Computed values

TiSnGe₄Si₂O₁₆ (space group Pmm2) | LDA (remark: doubtful: it includes the strain energy of another functional's geometry) | SnGe₂SiO₈–TiGe₂SiO₈ mixing energy (Pmmn endmembers as reference): 3.064 meV atom⁻¹